Calculated properties

DFT (r2SCAN) gives orthorhombic TaW3 (space group Cmcm, #63) a nearest-neighbour bond length d(Ta–W) of 2.76 angstrom and a shortest W–W bond length of 2.76 angstrom. r2SCAN+rVV10 gives rhombohedral Rb3Tm3NpS8 (space group R-3m, #166) a nearest-neighbour bond length d(Np–S) of 2.71 angstrom, a nearest-neighbour bond length d(Tm–S) of 2.71 angstrom and a nearest-neighbour bond length d(Rb–S) of 3.31 angstrom. DFT (r2SCAN) predicts that monoclinic Ba8Y4Cu12O27 (space group C2/m, #12) has a nearest-neighbour bond length d(Cu–O) of 1.80 angstrom, a nearest-neighbour bond length d(Y–O) of 2.37 angstrom and a nearest-neighbour bond length d(Ba–O) of 2.70 angstrom. r2SCAN+U predicts that Li4NiPd3O8 (space group C2/m) has a nearest-neighbour bond length d(Li–O) of 1.96 angstrom, a nearest-neighbour bond length d(Pd–O) of 2.00 angstrom and a nearest-neighbour bond length d(Ni–O) of 2.06 angstrom. DFT (r2SCAN) gives hexagonal YbCuBi (space group P63mc, #186) a nearest-neighbour bond length d(Cu–Bi) of 2.75 angstrom and a nearest-neighbour bond length d(Yb–Cu) of 2.98 angstrom. r2SCAN+rVV10 predicts that C14H11NO3S (space group P-1) has a nearest-neighbour bond length d(H–O) of 0.98 angstrom, a nearest-neighbour bond length d(H–N) of 1.02 angstrom, a nearest-neighbour bond length d(C–H) of 1.08 angstrom, a nearest-neighbour bond length d(C–O) of 1.23 angstrom, a shortest C–C bond length of 1.37 angstrom and a nearest-neighbour bond length d(C–S) of 1.70 angstrom. r2SCAN+rVV10 predicts that monoclinic C10H10N2NiS8 (space group P21/c, #14) has a nearest-neighbour bond length d(H–C) of 1.09 angstrom, a nearest-neighbour bond length d(N–C) of 1.37 angstrom, a shortest C–C bond length of 1.39 angstrom, a nearest-neighbour bond length d(C–S) of 1.64 angstrom and a nearest-neighbour bond length d(Ni–S) of 2.14 angstrom. DFT (r2SCAN) gives CuZnPtO4 (space group Imma) a nearest-neighbour bond length d(Cu–O) of 1.97 angstrom, a nearest-neighbour bond length d(Zn–O) of 1.99 angstrom and a nearest-neighbour bond length d(Pt–O) of 2.02 angstrom. DFT (r2SCAN) predicts that cubic Sr2AuScO6 (space group Fm-3m, #225) has a nearest-neighbour bond length d(Au–O) of 1.97 angstrom, a nearest-neighbour bond length d(Sc–O) of 2.05 angstrom and a nearest-neighbour bond length d(Sr–O) of 2.84 angstrom. DFT (r2SCAN) gives Sc2Zr3NbN6 (space group C2/m) a nearest-neighbour bond length d(Zr–N) of 2.23 angstrom, a nearest-neighbour bond length d(Sc–N) of 2.24 angstrom and a nearest-neighbour bond length d(Nb–N) of 2.26 angstrom. r2SCAN+rVV10 predicts that monoclinic C7H5FeNO5 (space group P21/c, #14) has a nearest-neighbour bond length d(H–O) of 0.97 angstrom, a nearest-neighbour bond length d(H–C) of 1.08 angstrom, a nearest-neighbour bond length d(C–O) of 1.26 angstrom, a nearest-neighbour bond length d(N–C) of 1.33 angstrom, a shortest C–C bond length of 1.38 angstrom and a nearest-neighbour bond length d(Fe–O) of 2.00 angstrom. DFT (r2SCAN) gives tetragonal SrSnSe2F (space group P4/nmm, #129) a nearest-neighbour bond length d(Sr–F) of 2.47 angstrom and a nearest-neighbour bond length d(Sn–Se) of 2.53 angstrom. DFT (r2SCAN) gives monoclinic V2RhPd8 (space group C2/m, #12) a nearest-neighbour bond length d(V–Pd) of 2.65 angstrom and a nearest-neighbour bond length d(Rh–Pd) of 2.71 angstrom. DFT (r2SCAN) predicts that monoclinic LiNbO3 (space group P21/c, #14) has a nearest-neighbour bond length d(Nb–O) of 1.81 angstrom and a nearest-neighbour bond length d(Li–O) of 1.90 angstrom. DFT (r2SCAN) predicts that SrCuGa2 (space group R-3m) has a nearest-neighbour bond length d(Cu–Ga) of 2.51 angstrom and a nearest-neighbour bond length d(Sr–Ga) of 3.28 angstrom. r2SCAN+rVV10 gives Cs2CrS3 (space group Cmce) a nearest-neighbour bond length d(Cr–S) of 2.13 angstrom and a nearest-neighbour bond length d(Cs–S) of 3.40 angstrom. DFT (r2SCAN) predicts that tetragonal KBa4Ti5O14F (space group P4/mmm, #123) has a nearest-neighbour bond length d(Ti–O) of 1.93 angstrom, a nearest-neighbour bond length d(Ti–F) of 2.10 angstrom, a nearest-neighbour bond length d(Ba–O) of 2.78 angstrom and a nearest-neighbour bond length d(K–F) of 2.81 angstrom. r2SCAN+rVV10 predicts that MgGaBi (space group F-43m) has a nearest-neighbour bond length d(Mg–Bi) of 2.95 angstrom and a nearest-neighbour bond length d(Mg–Ga) of 2.95 angstrom. DFT (r2SCAN) gives cubic Y2IrCu (space group Fm-3m, #225) a nearest-neighbour bond length d(Y–Cu) of 2.97 angstrom and a nearest-neighbour bond length d(Y–Ir) of 2.97 angstrom. DFT (r2SCAN) predicts that V3InC (space group Cmcm) has a nearest-neighbour bond length d(V–C) of 1.98 angstrom and a nearest-neighbour bond length d(V–In) of 2.76 angstrom. r2SCAN+rVV10 predicts that trigonal Ca3TeSe2 (space group P-3m1, #164) has a nearest-neighbour bond length d(Ca–Se) of 2.98 angstrom and a nearest-neighbour bond length d(Ca–Te) of 3.12 angstrom. DFT (r2SCAN) predicts that orthorhombic SrAu2Al (space group Pnma, #62) has a nearest-neighbour bond length d(Au–Al) of 2.62 angstrom and a nearest-neighbour bond length d(Sr–Au) of 3.14 angstrom. DFT (r2SCAN) predicts that Sr2Zn5Sn3 (space group Ibam) has a shortest Zn–Zn bond length of 2.59 angstrom, a nearest-neighbour bond length d(Zn–Sn) of 2.66 angstrom and a nearest-neighbour bond length d(Sr–Zn) of 3.34 angstrom. DFT (r2SCAN) gives La2Co3NiSi4 (space group P-4m2) a nearest-neighbour bond length d(Co–Si) of 2.30 angstrom, a nearest-neighbour bond length d(Ni–Si) of 2.31 angstrom and a nearest-neighbour bond length d(La–Si) of 3.17 angstrom. DFT (r2SCAN) gives SmTaO4 (space group C2/c) a nearest-neighbour bond length d(Ta–O) of 1.86 angstrom and a nearest-neighbour bond length d(Sm–O) of 2.36 angstrom. DFT (r2SCAN) predicts that PaSiO4 (space group I41/amd) has a nearest-neighbour bond length d(Si–O) of 1.64 angstrom and a nearest-neighbour bond length d(Pa–O) of 2.33 angstrom. r2SCAN+rVV10 gives triclinic NpBr4Cl2 (space group P-1, #2) a nearest-neighbour bond length d(Np–Cl) of 2.45 angstrom and a nearest-neighbour bond length d(Np–Br) of 2.61 angstrom. r2SCAN+U gives orthorhombic TlRa2LaCu2O7 (space group Pmm2, #25) a nearest-neighbour bond length d(Cu–O) of 1.98 angstrom, a nearest-neighbour bond length d(Tl–O) of 2.11 angstrom, a nearest-neighbour bond length d(La–O) of 2.52 angstrom and a nearest-neighbour bond length d(Ra–O) of 2.70 angstrom. DFT (r2SCAN) predicts that Ca2CoRhSn4 (space group Amm2) has a nearest-neighbour bond length d(Co–Sn) of 2.65 angstrom, a nearest-neighbour bond length d(Rh–Sn) of 2.73 angstrom, a nearest-neighbour bond length d(Ca–Co) of 3.02 angstrom and a nearest-neighbour bond length d(Ca–Rh) of 3.03 angstrom. DFT (r2SCAN) predicts that orthorhombic Co13Ga3 (space group Amm2, #38) has a shortest Co–Co bond length of 2.45 angstrom and a nearest-neighbour bond length d(Co–Ga) of 2.46 angstrom. r2SCAN+rVV10 gives rhombohedral LiAuBr2 (space group R-3m, #166) a nearest-neighbour bond length d(Au–Br) of 2.41 angstrom and a nearest-neighbour bond length d(Li–Br) of 2.66 angstrom. DFT (r2SCAN) predicts that tetragonal SiO2 (space group I-4, #82) has a nearest-neighbour bond length d(Si–O) of 1.61 angstrom.